Calculated properties

At the r²SCAN level, Mn5Si3 (space group P63/mcm, #193) shows a theoretical VBM–CBM gap of 0.00 eV. In the lab, it shows a band gap of 0 eV (metallic, no gap).

According to HSE06, Co4Ga (space group I4/m, #87) (FM ordering) has a theoretical VBM–CBM gap of 0.00 eV.

At the HSE06+D3(BJ) level, Sn2SSe3 (space group Cm) shows a theoretical VBM–CBM gap of 2.42 eV.

According to PBE0, Mg2HgCdSe4 (space group P31m) has a theoretical VBM–CBM gap of 2.32 eV.

According to r²SCAN, Ta3W2Mo (space group Cmmm) (+1% biaxial strain in the (100) plane) has a theoretical VBM–CBM gap of 0.00 eV.

According to rSCAN, TaCu3 (space group Fm-3m, #225) has a theoretical VBM–CBM gap of 0.00 eV.

According to DD-r²SCANH, Hf3Si2GeN8 (space group Cm) (at 10 GPa) has a theoretical VBM–CBM gap of 2.01 eV.

At the HSE06 level, BeMg2SeTe2 (space group Imm2) (+2.4% biaxial strain in the (010) plane) shows a theoretical VBM–CBM gap of 2.69 eV.